First-principles data

RPBE on rescaled r²SCAN geometries predicts that one oxygen atom introduced into the amorphous Zr$_{41}$Si$_{11}$N$_{48}$ structure (single cell, highest saddle of the easiest percolating path, neighbours Zr 2.04, Zr 2.06, Si 2.36 Å, no ZPE) (remark: not checked against measurements; a most stable site has a host atom moved to another place, and a lower one may have been missed; for H in metallic glasses such barriers are mostly above the measured ones; a learned potential made the glass) has an activation energy for diffusion Q$_{d}$ of 2.10 eV.